First-principles data

We ran PBE+D3(BJ) on Cs2Se in P21/c and found that its formation energy is -1.3 eV/atom.